Simulation summary

At the AM05 level, the (11-20) surface plane of Sc2AuGa3 (P3m1) (slab thickness = 8.6 Å) shows a vacuum work function of 3.99 eV.

According to HSE06+D3, ordered Sb2Se0.5Te2.5 (P2/m) has a strong-absorption onset (α = 10 μm⁻¹) of 1.146 eV, a reflectance R at λ = 589 nm of 61.28 %, an optical constant n at 589 nm of 5.635, an extinction coefficient at 589 nm of 3.767, an optical constant n at 193 nm of 1.006 and an extinction coefficient at 193 nm of 1.438.

At the DFT-HSE06 level, CsTiSeS2 (P-1) shows a calculated energy gap of 1.73 eV.

According to optB88-vdW, Hg substituting for Na in NaAg3HfS4 (P-43m) (1 in 4) (remark: doubtful: it includes the strain energy of another functional's geometry) has a substitutional energy of 3.17 eV.

According to vdW-DF2, a neutral native Ag interstitial (Ag_i) in Mg4Pt2Ag (R-3m) (supercell of 28 atoms) has a DOS within ~0.4 eV of E_F of 0.327 states/eV per atom.

At the DFT-PBEsol level, a neutral O vacancy in Ti2AlO (P63/mmc) (32-atom cell, from the pure elements) shows an E_form of 5.28 eV.

According to DFT-r2SCAN, a (001) surface slab of CaPdIn2 (thickness ~8 Å, Cd replacing the outermost In atoms) has a vacuum work function of 3.85 eV.

At the DFT-r2SCAN level, a (001) surface slab of YAuSi (approximately 12 Å thick, indexed in the ordered unit cell, with Gd on the outermost Y sites) shows a vacuum work function of 3.06 eV.